DFT results

r²SCAN+D3(BJ) predicts that ordered SnTe0.25S1.75 (P3m1, #156) (-1.5% biaxial strain in the (0001) plane) has a volume of 24 Å³/atom.
PBEsol+DMFT predicts that 1T-NbTe2 (P-3m1, #164) has a largest lasting magnetic moment of any d shell in the paramagnetic regime of 0.231 μB, a largest instantaneous d-shell magnetic moment of 1.773 μB and an effective mass enhancement of 1.153.
MS1 predicts that SnAlFe (I4mm, #107) has an enthalpy of formation of 0.0 eV per atom.
DSH+SOC gives antifluorite Rb2O (Fm-3m, #225) a theoretical direct gap Eg,dir of 4.990 eV.
GGA-PBEsol predicts that CoNi4Al5 (P3m1) (-1.2% biaxial strain in the (0001) plane) has an out-of-plane strain normal to (0001) of 0.719 %.
GGA-PBEsol predicts that Al2Ga2NAs3 (P3m1, #156) has a volume of 19 Å³/atom.
r2SCAN meta-GGA predicts that CuCoRhIr (P3m1, #156) (spins parallel) has a magnetic moment of 0.8 μB/atom.
r²SCAN+D3(BJ) predicts that C14H14I2N2OZn (P-1, #2) has an enthalpy of formation of -0.2 eV per atom.
HSE06 hybrid DFT predicts that MoO3 (Cmcm) (+2% uniaxial strain along [100]) has a theoretical E_gap of 1.1 eV. Experimentally, unstrained MoO3 (α, orthorhombic, Pnma) has an optical gap of 3.1 eV (powder, 298 K, approximate, UV-Vis diffuse reflectance).
GGA-PBEsol gives IrMg2Ca (Cmcm, #63) (+0.5% biaxial strain in the (001) plane) a DOS within ~0.2 eV of EF of 0.404 states/eV per atom, an E(ε) − E(0) of 0.292 meV per atom and an average in-plane stress (σxx + σyy)/2 (tensile > 0) of 0.464 GPa.
PET-OMat-S (machine-learned potential) gives Al3Pd5 (Cmmm, #65) a volume of 15 Å³/atom.
vdW-DF-cx predicts that SnCu3In2Sb3 (Cm, #8) (+3% uniaxial strain along [010], other dimensions held) (remark: doubtful) has a DOS within ~0.2 eV of EF of 0.475 states/eV per atom.
HSE06 hybrid DFT predicts that GaFePdHf (I-4m2, #119) (+3.6% shear strain between [001] and [110]) has a theoretical E_gap of 0.0 eV.
WC gives Sc2CdO4 (P-42m, #111) a volume of 16 Å³/atom.
GGA-PBEsol predicts that Nb2TaC (Cmmm, #65) has a volume of 15 Å³/atom.
GGA-PBEsol predicts that Y3Fe2B2N3 (I4/mmm) (spins ferromagnetic) has a volume of 12 Å³/atom.
HSE06@PBE predicts that LiBC (P6_3/mmc, #194) has a theoretical direct gap Eg,dir of 1.949 eV.
PET-MAD-S 1.6 (machine-learned potential) predicts that SrPdF6 (R-3m) has a bulk modulus B of 64 GPa.
GGA-PBEsol predicts that Co6PdPt5 (Immm, #71) (+0.8% biaxial strain in the (001) plane) has a magnetic moment of 1.1 μB/atom.
r2SCAN meta-GGA gives Zr3Ga4 (Immm) a theoretical E_gap of 0.0 eV.
MACE-MPA-0 (machine-learned potential) predicts that cubic perovskite HgCsCl3 has a Hill-averaged shear modulus GH of 11.20 GPa, a Young's modulus E in the Hill approximation of 29.87 GPa, a C11 of 45.13 GPa, a C12 of 22.15 GPa, a C44 of 11.02 GPa and a ν_VRH of 0.333.
r2SCAN meta-GGA predicts that Ga2SeSTe (Cc, #9) (+3% shear strain between [010] and [001]) has a mean distance to the closest neighbouring atom of 2.388 Å, a shortest center-to-vertex distance in the Ga coordination polyhedron of 2.295 Å and a d_max from Ga to its first coordination shell of 2.575 Å.
r2SCAN meta-GGA gives Al5W2Ti (P4/mmm, #123) a volume of 15 Å³/atom.
TASK gives HgCsN3O6 (R3, #146) (-3% biaxial strain in the (0001) plane) a theoretical direct gap Eg,dir of 2.774 eV.